Simulation summary

CaV2O6 (C2/m) by r²SCAN => self-trapped hole level depth 1.40 eV, hole self-trapping energy 0.501 eV
O$_{8}$SiSn$_{6}$ (P2$_{1}$) by r²SCAN => self-trapped hole level depth 0.86 eV, hole self-trapping energy 0.25 eV
AgC$_{6}$N$_{5}$H$_{4}$ (P$\bar{1}$) by r2SCAN+rVV10 => self-trapped hole level depth 1.19 eV, hole self-trapping energy 0.545 eV
RbTl3(IO3)6 (P-1) by r²SCAN => self-trapped hole level depth 1.89 eV, hole self-trapping energy 0.747 eV
Ba$_{3}$Mo$_{2}$O$_{9}$ (R$\bar{3}$c) by r²SCAN => self-trapped hole level depth 2.12 eV, hole self-trapping energy 0.802 eV
K2Ti4O9 (C2/m) by r²SCAN => self-trapped hole level depth 2.21 eV, hole self-trapping energy 0.907 eV
In$_{3}$LaS$_{6}$ (P2$_{1}$/m) by r2SCAN+rVV10 => self-trapped hole level depth 0.70 eV, hole self-trapping energy 0.001 eV
CaBi2Ta2O9 (Cmc21) by r²SCAN => self-trapped hole level depth 1.34 eV, hole self-trapping energy 0.53 eV
barium metasilicate (P2$_{1}$/c) by r²SCAN => self-trapped hole level depth 2.34 eV, hole self-trapping energy 0.964 eV
AsNbO$_{5}$ (P4/n) by r2SCAN+rVV10 => self-trapped hole level depth 1.75 eV, hole self-trapping energy 0.565 eV
BaO$_{6}$Se$_{2}$Zn (P2$_{1}$/c) by r2SCAN+rVV10 => self-trapped hole level depth 1.72 eV, hole self-trapping energy 0.635 eV
witherite (barium carbonate) by r²SCAN => self-trapped hole level depth 1.89 eV, hole self-trapping energy 0.82 eV, depth of the small hole polaron state localised on oxygen 1.89 eV
sodalite-type tetracalcium trialuminate by r²SCAN => self-trapped hole level depth 2.07 eV, hole self-trapping energy 1.006 eV
O$_{5}$Ra$_{2}$W (P1) by r²SCAN => self-trapped hole level depth 1.56 eV, hole self-trapping energy 0.73 eV, depth of the small hole polaron state localised on oxygen 1.56 eV
K10O3I4 (I4/mmm) by r²SCAN => self-trapped hole level depth 0.89 eV, hole self-trapping energy 0.374 eV
titanium(IV) carbonate (P2$_{1}$/c) by r²SCAN => self-trapped hole level depth 2.13 eV, hole self-trapping energy 0.83 eV